Calculated properties

reaction Ni(CH2CHCH2)(Cp)* → Ni(CH2CHCH)(Cp)* + H* on Ni/Si-terminated NiSi(111) precovered with 7.8 Ni per nm², lateral cell area: 1.16 nm² by r2SCAN+rVV10//rev-vdW-DF2 (remark: the same calculation in rev-vdW-DF2 missed its lab check on clean surfaces' barriers; an adsorbed state may be short-lived; the barrier may be far too high, as the path may not begin at the reactant's lowest pose) → energy barrier for the surface reaction from the adsorbed initial state 1.10 eV
the reaction CH2CNH* → CH2CN* + H* on Al-terminated NiAl(100) by rev-vdW-DF2 (remark: this method missed its lab check) → energy barrier for the surface reaction from the adsorbed initial state 1.35 eV, E_a,app (from the gas-phase reactant) -2.06 eV
reaction Rh(PF3)* → Rh* + PF3* on Si-terminated MnP-type RhSi(011) (axes b < a < c) precovered with 15.2 Si per nm², lateral cell area: 1.58 nm² by rev-vdW-DF2 (remark: this method missed its lab check on clean surfaces' barriers; the surface itself rearranges; only an estimate, as no saddle converged) → energy barrier for the surface reaction from the adsorbed initial state 1.62 eV, E_a,rev (from separately adsorbed products) 0.18 eV
SiClCH3* → SiCH3* + Cl* on Si/Ti-terminated Ti5Si3(0001) by RPBE//rev-vdW-DF2 (remark: the program warned about an electronic state; the barrier may be too low, as DFT didn't follow the whole path; the saddle is mainly another motion than the bond's breaking) → energy barrier for the surface reaction from the adsorbed initial state 0.08 eV
surface reaction Pt(CH3)(CO)2_ads → Pt(CH3)(CO)_ads + CO_ads over Pt(111) by RPBE//rev-vdW-DF2 (remark: a ligand is bound by another atom than usual) → energy barrier for the surface reaction from the adsorbed initial state 0.04 eV
SiH2Cl2* → SiHCl2* + H* step on Si-terminated t-WSi2(112) at a N(CH3)2 precoverage of 4.0 nm⁻², lateral cell area: 1.24 nm² by RPBE//rev-vdW-DF2 (remark: the barrier may be too high, as the path starts above the reactants' lowest state; the reactant is unbound in this method, so this means little) → energy barrier for the surface reaction from the adsorbed initial state 1.83 eV
reaction Si3H8* → SiH3SiHSiH3* + H* on Ru/Si-terminated CsCl-type RuSi(110) with 3.1 PF3 per nm² preadsorbed, lateral cell area: 0.97 nm² by rev-vdW-DF2 (remark: this method missed its lab check on clean surfaces' barriers; an adsorbate has partly split; it may split as it lands) → energy barrier for the surface reaction from the adsorbed initial state 0.63 eV
the reaction MoH2(EtCp)2* → MoH2(cyclo[C(CHCH3)CHCHCHCH])(EtCp)* + H* on Mo(110) precovered with 9.1 H per nm², 1.75 nm² cell by rev-vdW-DF2 (remark: this method missed its lab check on clean surfaces' barriers; an adsorbate's ring lies on the surface, and has nearly left its metal) → energy barrier for the surface reaction from the adsorbed initial state 0.64 eV
HN(CH3)2* dissociation to N(CH3)2* + H* on the (110) face of Al-terminated D0₂₃ (ZrAl3-type) ZrAl3 by RPBE//rev-vdW-DF2 → energy barrier for the surface reaction from the adsorbed initial state 1.08 eV, E_a,app (from the gas-phase reactant) 0.45 eV
the reaction Ti(CH3)Cl3* → Ti(CH3)Cl2* + Cl* on Si-terminated C54-TiSi2(111) precovered with 8.8 CH3 per nm², 1.36 nm² cell by optB88-vdW//rev-vdW-DF2 (remark: the same calculation in rev-vdW-DF2 missed its lab check on clean surfaces' barriers; the surface itself rearranges; an adsorbed state may be short-lived; it may split as it lands; the barrier may be too high, as the path starts above the reactants' lowest state; the layer rearranges into a higher form than its reference, and a lower one may exist; may include a further rebuilding of the surface) → energy barrier for the surface reaction from the adsorbed initial state 2.16 eV
reaction Hf(CH3)2Cp2* → Hf(cyclo[CCHCHCHCH])(CH3)2(Cp)* + H* on Hf/N-terminated HfN(100) by r2SCAN+rVV10//rev-vdW-DF2 (remark: the same calculation in rev-vdW-DF2 missed its lab check; an adsorbed state has a lower form, perhaps behind a barrier; the saddle has no imaginary mode on a rigid slab) → energy barrier for the surface reaction from the adsorbed initial state 0.46 eV
elementary step (CH3)2NNH2* → CH3N(CH2)NH2* + H* on Cl-covered Ru(0001) with 5.9 preadsorbed Cl atoms per nm², lateral cell area: 1.02 nm² by rev-vdW-DF2 (remark: this method missed its lab check on clean surfaces' barriers) → energy barrier for the surface reaction from the adsorbed initial state 0.47 eV, ΔΔE_TS (covered − clean, each vs. gas phase) 0.31 eV